Al3 As6 Ga2 In1 (Pm, no. 6) by HSE06@PBE → calculated energy gap 1.49 eV
GeS2, sheet, +1.5% uniaxial strain in its plane, at right angles to a shortest lattice vector by vdW-DF-cx → strain energy 2.085 meV/atom, uniaxial membrane stress (negative in compression) 1.093 N/m
Zn3 Zr1 (Fm$\bar{3}$m, no. 225) by PET-MAD-S 1.6 (machine-learned potential) → volume 16.0 Å³/atom
Hf1 Mg2 O6 Zr1 (P4/mmm, no. 123) by SevenNet-l3i5+D3(BJ) (machine-learned potential) → softest optical mode frequency at q = 0 (negative if unstable) -286.7 cm^-1
Ga1 Lu1 O3 (P6$_3$/mmc, no. 194) by SevenNet-0 (machine-learned potential) → volume 12.1 Å³/atom
Ge1 Pt4 Si3 (R3, no. 146), at the lattice parameters of Co$_4$GeSi$_3$ by PW91 → near-Fermi-level density of states (DOS, window half-width ≈ 0.2 eV) 0.235 states/eV per atom
CsBaInP2 (P-4m2), on the lattice of RbBaInP2 by DFT (PBEsol) → calculated energy gap 0.00 eV
alpha-NaAsF$_6$ by PBE0@PBE → calculated direct band gap 8.669 eV
Ag3 Co3 Sn2 (R3m, no. 160), FM spin arrangement by TPSS → calculated energy gap 0.00 eV
Cu1 N2 Na1 Ti1 (P$\bar{4}$m2, no. 115) by RPBE (remark: doubtful: it includes the strain energy of another functional's geometry) → formation energy per atom -0.45 eV per atom
B2 RuAl, -1.5% [001] uniaxial strain by DFT (PBEsol) → near-Fermi-level density of states (DOS, window half-width ≈ 0.2 eV) 0.763 states/eV per atom, ⟨v$_F$⟩ 5.730 10⁵ m/s, strain energy 2.352 meV/atom, axial stress under uniaxial loading (tensile positive) -3.751 GPa
Sb2 W1 (Fdd2, no. 43) by DFT (PBE) → near-Fermi-level density of states (DOS, window half-width ≈ 0.4 eV) 0.616 states/eV per atom